Calculated properties

formula, symmetry, case, experiment, theory, remark, result
HfZr2CN2, C2, C2 order with 50% unlike pairs, -, GGA-PBE, -, density of states N(E) averaged over approximately E_F ± 0.4 eV 0.272 states/eV per atom; relative energy E_rel (reference: Imm2 ordering) -2.611 meV per atom
FeSbS4, Cm, +2.25% shear strain between [010] and [001], -, LDA, -, density of states N(E) averaged over approximately E_F ± 0.4 eV 0.779 states/eV per atom; maximum atom-resolved spin moment 1.639 Bohr magnetons
Zr2Pt3Se10, P-3m1, -, -, GGA-PBE, -, density of states N(E) averaged over approximately E_F ± 0.4 eV 0.193 states/eV per atom
Mo3AlC2 MAX phase, -, +2.4% biaxial strain in the (0001) plane, -, r2SCAN+rVV10, -, density of states N(E) averaged over approximately E_F ± 0.4 eV 0.710 states/eV per atom
Au, I4/mmm, -, "Au (fcc, Fm-3m): shear modulus = 28 GPa (polycrystal); Au (phase not stated): Young's modulus = 79 GPa (polycrystal, bonding wire, >99.99% purity)", GGA-PBE, -, density of states N(E) averaged over approximately E_F ± 0.4 eV 0.307 states/eV per atom; G_Hill 18.36 GPa; E_Hill 52.77 GPa; C11 162.2 GPa; C12 121.4 GPa; C13 135.4 GPa
CsW3Cl9, P-3, -, -, GGA-PBEsol, "doubtful: the average over energy may be far from the value at the Fermi level itself, and can even change the other way", density of states N(E) averaged over approximately E_F ± 0.4 eV 0.413 states/eV per atom
HfPb5C3Ge3, P3m1, at 8 GPa, -, GGA-PBEsol, -, density of states N(E) averaged over approximately E_F ± 0.4 eV 0.418 states/eV per atom
La2IrIn8, P4/mmm, "+3.6% biaxial strain in the (001) plane, other dimensions held", -, GGA-PBEsol, -, density of states N(E) averaged over approximately E_F ± 0.4 eV 0.447 states/eV per atom; strain energy 27.90 meV per atom; avg. in-plane stress (+ = tension) 5.061 GPa
rock-salt GdS, -, -, -, r²SCAN, -, density of states N(E) averaged over approximately E_F ± 0.4 eV 0.463 states/eV per atom; maximum atom-resolved spin moment 6.816 Bohr magnetons
NbMoS3Se, P3m1, at 3 GPa, -, LDA (VWN), -, density of states N(E) averaged over approximately E_F ± 0.4 eV 0.362 states/eV per atom
NiAs-type CrTe, P63/mmc, spins ferromagnetic, -, GGA-PBE, doubtful, density of states N(E) averaged over approximately E_F ± 0.4 eV 0.568 states/eV per atom; DOS spin polarization near E_F 51.35 %
Al2NAs, Cm, on the lattice of Ga2NAs, -, r²SCAN, -, density of states N(E) averaged over approximately E_F ± 0.4 eV 0.034 states/eV per atom
MnFe2Pd4Ni5, Pmm2, -1% biaxial strain in the (001) plane, -, GGA-PBE, -, density of states N(E) averaged over approximately E_F ± 0.4 eV 0.761 states/eV per atom; DOS spin polarization near E_F -46.55 %; maximum atom-resolved spin moment 3.601 Bohr magnetons
RuNiAl2, I4/mmm, -, -, TPSS, -, density of states N(E) averaged over approximately E_F ± 0.4 eV 0.358 states/eV per atom; relative energy E_rel (reference: Cmmm ordering) 25.65 meV per atom
PtCu3Al8, C222, -, -, rSCAN, -, density of states N(E) averaged over approximately E_F ± 0.4 eV 0.350 states/eV per atom
Mo8N5, Cmmm, -, -, r²SCAN, -, density of states N(E) averaged over approximately E_F ± 0.4 eV 0.459 states/eV per atom